DFT results

monoclinic Ba₂MnBr₆ (space group P2₁/c, no. 14)
functional: r²SCAN+U+rVV10
nearest neighbours (Mn–Br): 2.64 Å
nearest neighbours (Ba–Br): 3.24 Å

monoclinic MgGa₂Cl₈ (space group C2/c, no. 15)
functional: r²SCAN+rVV10
nearest neighbours (Ga–Cl): 2.13 Å
nearest neighbours (Mg–Cl): 2.50 Å

tetragonal Sc₂Co₄GaGe₃ (space group P4̄m2, no. 115)
functional: DFT (r2SCAN)
nearest neighbours (Co–Ge): 2.27 Å
nearest neighbours (Co–Ga): 2.37 Å
nearest neighbours (Sc–Co): 2.91 Å

cubic Ba₄YSn₃O₁₂ (space group Im3̄m, no. 229)
functional: DFT (r2SCAN)
nearest neighbours (Sn–O): 2.00 Å
nearest neighbours (Y–O): 2.20 Å
nearest neighbours (Ba–O): 2.97 Å